Simulation summary

amorphous In-Zn oxide (In:Zn = 1:5), Zn atom (neighbours O at 1.89, 1.91 and 1.94 Å; nearest metal Zn at 2.71 Å; 1.85 Å from the defect) at an O vacancy (charge +2; the missing O was bonded to 4 Zn; nearest metals Zn at 1.9 Å, Zn at 1.9 Å, Zn at 2.1 Å, Zn at 2.3 Å and Zn at 3.4 Å) by HSE06 ΔSCF on r2SCAN geometries (remark: not checked against measurements; a learned potential made the glass; includes a lasting rearrangement of the glass; without the cell's charged background, about 0.2 eV higher per unit of positive charge) => zinc 2p core-level binding energy minus its mean value in the film without defects 0.91 eV